Simulation summary

crystal; symmetry; case; functional; remark; result
AlN; P63mc, hexagonal; sulfur on the nitrogen sublattice at a threading edge dislocation with b = 1/3⟨11-20⟩, Burgers vector 1/3⟨11-20⟩, line along [0001], glide plane (1-100), core structure: 4 ring, one defect per 10.0 Å of line; dielectric-dependent r2SCAN hybrid on r2SCAN geometries; "the same calculation in r2SCAN missed its lab check in Si; the clean core has a lower form, which was corrected for; the core shifts or is rebuilt, so it depends on the defects' spacing"; E_b to the dislocation (q = +1, E_b > 0 attractive) 2.47 eV
Si2N2O; Cmc21, orthorhombic; B on the Si site adjacent to a N vacancy (B(Si)–V(N)), lowest-energy structure taken separately for each charge; HSE06; "the pair may not be bound; not checked against measurements"; "lowest eigenvalue of the elastic dipole tensor in charge state -2, with the Fermi level at the VBM (positive for lattice expansion) -5.4 eV; intermediate principal value of the elastic dipole tensor (positive = expansive) for charge state -2, Fermi level at the VBM 6.2 eV; highest principal component of the elastic dipole tensor, P_max (charge state -2, Fermi level at the valence band maximum, positive for expansion of the host) 10.9 eV"
Ruddlesden-Popper Sr5Ti4O13 with 2 K for Sr and 2 Ta for Ti in 2 formula units; -; lowest arrangement found, stress-free, space group C2, the ideal Ruddlesden-Popper cell's axes a ≤ b, single domain at 0 K and fixed strain; PBEsol; "the same calculation in r2SCAN+rVV10 missed its lab check; the cell is polar, so this may be a frozen ferroelectric's response"; "dielectric constant along b between fields of ±1 MV/cm 143; change in polarization along b on applying 1 MV/cm 12.55 μC/cm²; volumetric capacitive energy density at 1 MV cm⁻¹ along b 4.35 J/cm³"
adsorbate-free ZrN(100); -; ordered monolayer of the carboxylic acid C19H38O2 (R-COOH → RCOO* + ½ H2, R = octadecyl); r2SCAN+rVV10 on rev-vdW-DF2 geometries; this kind of calculation missed its lab check; most favourable monolayer density in terms of energy per molecule (of 3.18, 3.82 and 4.77) 3.82 molecules/nm²
transition state of the gas-phase protolysis MoO2F2 + CH3CH(CH3)OH → MoO2(CH3CH(CH3)O)F + HF; -; S = 0 pathway; ωB97X-D3(BJ); -; "imaginary-mode wavenumber (magnitude) 464 cm-1; sum of Hirshfeld atomic charges Σq over the fragment from reactant 1 -0.11 e"
rearranged form of amorphous Si3N4 with NH2 and NH; -; one impact of a neutral 50 eV Ar atom, incident at 55° from the normal, on a line that passes 1.34 Å from H 2.4 Å below the top and 1.36 Å from N 3.0 Å below the top, slab at 0 K, depths below the host's highest atom, negative above it; r2SCAN molecular dynamics; "one trajectory, not a mean; a learned potential made the glass"; "projectile depth in the 0.8 fs snapshot -0.64 Å; projectile depth in the 5 fs snapshot -0.26 Å; projectile depth in the 9.2 fs snapshot 0.11 Å; projectile depth in the 13.4 fs snapshot 0.48 Å; projectile depth in the 17.6 fs snapshot 0.84 Å; projectile depth in the 22 fs snapshot 1.19 Å"
splitting of surface-bound NiCl2 into surface-bound NiCl and Cl on the Ni/Si-terminated (111) face of NiSi already carrying 2.6 adsorbed silicon atoms per square nanometer; -; supercell area of 1.16 nm²; harmonic transition-state theory on r2SCAN+rVV10//rev-vdW-DF2; "the same calculation in rev-vdW-DF2 missed its lab check on clean surfaces' barriers; it may split as it lands"; "log10 of the forward rate coefficient in s⁻¹ at 200 °C 10.0; log10 of the forward rate coefficient in s⁻¹ at 300 °C 10.5; log10 of the forward rate coefficient in s⁻¹ at 400 °C 10.8"
amorphous indium hafnium zinc oxide (In:Hf:Zn = 3:1:2 in atomic ratio) with interstitial hydrogen; -; +1 charge, hydroxyl H on an O linked to Zn at 2.06, 2.14 Å and In at 2.16 Å, next O at 1.67 Å from H; r2SCAN; "a learned potential made the glass; this method's wavenumbers just missed their lab check"; "harmonic wavenumber of the O–H stretching mode 2899 cm-1; bond length d(O-H) 1.007 Å; Bader charge on H 0.62 e"
a-Ga-Zn-O (cation ratio Ga:Zn = 1:1); -; "O atom (bonded to 1 Ga and 2 Zn; 3.85 Å from the defect) at an O vacancy (charge 0; the missing O was bonded to 2 Ga and 1 Zn; nearest metals Ga at 1.4 Å, Zn at 1.9 Å, Ga at 2.0 Å, Ga at 3.3 Å and Ga at 3.4 Å)"; LAK on r2SCAN geometries; "such values missed their lab check; a learned potential made the glass"; ¹⁷O NMR quadrupolar coupling parameter C_Q 4.68 MHz
alpha-Al2O3; R-3c, rhombohedral; C on the O site adjacent to Zr on the Al site (C(O)–Zr(Al)), charge 0, spin 1/2, about C1 symmetry, nucleus: Zr with 5 O at 2.00 to 2.18 Å and 1 C at 2.04 Å, part of the defect, 2.04 Å from the atom with the most spin; r2SCAN on HSE06 geometries; "the isotropic part lacks core polarization; in a test radical the isotropic part was over 25% off the all-electron value"; ⁹¹Zr anisotropic hyperfine coupling constant b (A∥ = a + 2b) -24.8 MHz
cubic La2O3; Ia-3, cubic; Nb on the La site (Nb(La)), substitutional on Wyckoff letter d (multiplicity 24), surrounded by 6 oxygen atoms averaging 2.45 Å away; r2SCAN with HSE06 band edges; "less sure for a partly filled d or f shell; r2SCAN misplaces the host's 4f levels; the host's gap may be too narrow"; "ε(0/−1) − E_v 4.46 eV; E_c − ε(0/−1) 0.46 eV"
ScAl7N8; Cm, monoclinic; Pt on the Al site (Pt(Al)), ordered alloy, Wyckoff position 2a, coordinated by 4 N at an average distance of 1.91 Å; r2SCAN with HSE06 band edges; such peaks were too low in GaN; PL peak position for radiative hole capture by the -1 charge state 1.87 eV
Ta2C; P-3m1; Ca on Ta's site, rich limits set by the pure elements or spontaneous vacancies, ignoring other compounds; RPBE on r2SCAN geometries; not checked against measurements; "Ca impurity formation energy in the Ta-rich limit, referenced to bulk Ca 3.56 eV; Ca impurity formation energy in the C-rich limit, referenced to bulk Ca 2.57 eV"
monoclinic ZrO2; P21/c; Hg on Zr's site, charge -1, spin 1/2, about C1 symmetry, nucleus: O with 3 Zr at 2.15 to 2.24 Å and 1 Hg at 2.32 Å, 2.66 Å from the atom with the most spin; HSE06; this charge is never the stable one; "¹⁷O isotropic hyperfine coupling constant -22.5 MHz; ¹⁷O dipolar hyperfine coupling T (A∥ = a_iso + 2T) -17.0 MHz; e²qQ/h for ¹⁷O -2.55 MHz; η 0.15; local spin population from Voronoi analysis 0.101 electrons; s-orbital spin population in the atom's PAW sphere 0.003 electrons"
CH3N(CH3)CH2C(CH3)O* dissociating to CH3N(CH3)CHC(CH3)O* + H* on Al/Cu-terminated η2-CuAl(001) (b < c < a); -; -; harmonic transition-state theory on r2SCAN+rVV10//rev-vdW-DF2; "the same calculation in rev-vdW-DF2 missed its lab check on barriers; a much lower path may exist"; "log10 of the forward rate coefficient in s⁻¹ at 200 °C 2.3; log10 of the forward rate coefficient in s⁻¹ at 300 °C 4.4; log10 of the forward rate coefficient in s⁻¹ at 400 °C 5.9; log10 of the reverse reaction rate per site in s⁻¹ at unit coverages and 300 °C 4.5; log10 of the reaction probability per gas-surface collision at 300 °C 0.0"
amorphous In-Ga-Zn oxide (In:Ga:Zn = 2:1:1); -; "In atom (with a share of the trapped electrons; neighbours O at 2.13, 2.15 and 2.16 Å; nearest metal Ga at 2.64 Å; 1.73 Å from the defect) at an O vacancy with one H 2.3 Å away (charge -1; as H on metal; the missing O was bonded to 1 In and 2 Ga; the metals nearest to the vacant site are Ga at 1.7 Å, In at 1.7 Å, Ga at 2.2 Å, Zn at 3.2 Å and In at 3.2 Å)"; HSE06 ΔSCF on r2SCAN geometries; "not checked against measurements; a learned potential made the glass; it may ionize in a larger cell; metals trap two of the electrons, and in HSE06 such forms are almost never as stable as charge +1; without the cell's charged background, about 0.2 eV higher per unit of positive charge"; XPS chemical shift ΔE_b of the In 3d level relative to its mean in the defect-free film -0.50 eV
the aqueous cleavage of the Hf-O bond of Hf(OH)3-OHf(OH)3 (a cluster model of HfO2) by oxalic acid; -; 3 further explicit waters, etchant at 1 mol/L, a path on which the metal first binds the new group; ωB97M-V/SMD//B3LYP-D4; "this method missed its lab check; includes the metal's uptake of water; the metal may hold too few waters; forms with a further bridge, which can be much lower, were left out"; E_el(product complex) − E_el(separated reactants) -238.3 kJ/mol
bare m-WO3(001); -; reaction MeOH → OMe* + H* (dissociative adsorption), 1.08 nm² supercell; transition-state theory on RPBE//r2SCAN+rVV10; "r2SCAN+rVV10 missed its lab check on barriers; the saddle may be that of another motion"; common logarithm of the rate constant in s⁻¹ for the adsorbed reactant to cross the barrier at 400 °C 2.5
reaction Co(EtCp)* → Co(cyclo[C(CHCH3)CHCHCHCH])* + H* on Co/Si-terminated CoSi2(110); -; -; harmonic transition-state theory on rev-vdW-DF2; this method missed its lab check on barriers; "log10 of the forward rate coefficient in s⁻¹ at 200 °C 7.5; log10 of the forward rate coefficient in s⁻¹ at 300 °C 8.4; log10 of the forward rate coefficient in s⁻¹ at 400 °C 9.0"
clean iridium (111) surface; -; ordered monolayer of the carboxylic acid C13H10O2 (R-COOH → RCOO* + ½ H2, R = biphenyl-4-yl), 5.24 × 10¹⁴ molecules/cm², 2 per cell; BEEF-vdW on rev-vdW-DF2 geometries; "this kind of calculation missed its lab check; such changes were mostly too negative"; overlayer-induced change in work function ΔW -2.36 eV
non-crystalline InGaZnO4 formed by cooling at 3 kelvin per picosecond; -; O atom (bonded to 1 Ga and 3 Zn at 1.82 to 2.11 Å), defect-free quenched configuration #6; HSE06 on r2SCAN geometries; "such values missed their lab check; a learned potential made the glass; the sign means little, as η is near 1"; ¹⁷O NMR quadrupolar coupling parameter C_Q -2.56 MHz
gaseous Ti(OMe)4(SMe2)⁺; -; doublet, cation of: (dimethyl sulfide)tetramethoxotitanium; ωB97X-D3(BJ); -; "shortest Ti–O bond length (central atom to ligand) 1.744 Å; maximum centre-to-ligand Ti–O distance 1.897 Å; Ti–S separation 3.695 Å; minimum bond angle θ(O–Ti–O) 105 deg; widest O–Ti–O angle 112 deg; θ_min(O–Ti–S) 33 deg"
a-In-Ga-O (cation ratio In:Ga = 1:2); -; O atom (bonded to 2 In and 1 Ga at 1.89 to 2.11 Å), defect-free quenched configuration #3; HSE06 on r2SCAN geometries; "such values missed their lab check; a learned potential made the glass"; ¹⁷O NMR quadrupolar coupling parameter C_Q 3.47 MHz
α-cristobalite SiO2(101) slab bearing 4.9 single silanols (≡Si-OH) per square nanometer of surface; -; band of the O-H stretch of hydrogen-bonded OH bonded to Si (one mode per cell) at the reacting site before the step O-Ru(C5H5)* + H2O + H2O → O-Ru(OH)* + CpH + H2O (earlier: RuCp2 binds at O-H and loses Cp as CpH), 1.6 nm² surface cell; r2SCAN+rVV10; such values missed their lab check in r2SCAN+rVV10; "harmonic normal-mode frequency 3530 cm-1; harmonic frequency ω of the deuterated analog (D for H) 2574 cm-1"